Calculated properties

bare wurtzite ZnO(10-10) surface, C atom (in C4H10AlO; bonded to 3 H and C; one of 2 alike) of the adsorbed product of the step AlMe2(OiPr) → AlMe(OiPr)* + Me*, θ = 0.75 nm⁻² | HSE06 ΔSCF on r2SCAN+rVV10 geometries (remark: not checked against measurements; the product may have lower forms) | shift in carbon 1s binding energy from that of carbon bonded to 3 H and one C in gaseous dimethylaluminium isopropoxide -0.54 eV
hydroxylated hexagonal La2O3(0001) (10.0 OH/nm²), C atom (in C6H17HfN2O; bonded to 2 H, N and C; one of 2 alike) of the adsorbed product of the step O-Hf(NEtMe)3* + H2O → O-Hf(NEtMe)2(OH)* + HNEtMe (earlier: Hf(NEtMe)4 binds at O-H and loses NEtMe as HNEtMe), θ = 0.83 nm⁻² | r2SCAN ΔSCF on r2SCAN+rVV10 geometries (remark: not checked against measurements; one of several forms of this termination; the surface is metastable, as it has a lower form; the product may have lower forms; a little less sure, as it converged slowly) | C 1s CLS relative to C bonded to 2 H, one N and one C in an isolated Hf(NEtMe)4 molecule -1.42 eV | final-state relaxation contribution to the C 1s XPS shift relative to C bonded to 2 H, N and C in the gas-phase Hf(NEtMe)4 molecule -0.71 eV